{"formula": "BaSrCaMoO6", "sg": "F-43m", "xc": "HSE06", "volume per atom [Å^3/atom]": 14.4}